Calculated properties

orthorhombic NbMoN2 (space group Imm2) was studied in DFT-r2SCAN, where its D(E) averaged from about 0.4 eV below to about 0.4 eV above E_F equals 0.396 states/eV per atom.

A freestanding sheet of MoSe2 was studied in r2SCAN+rVV10, where its ionization potential equals 5.57 eV.

Within SevenNet-l3i5 (machine-learned potential), rhombohedral Ta2BP (space group R-3m) is found to have a volume per atom of 14.2 A^3/atom.

monoclinic Al2InGaN4 (space group Pm) was studied in DFT (LDA), where its volume per atom equals 11.6 A^3/atom.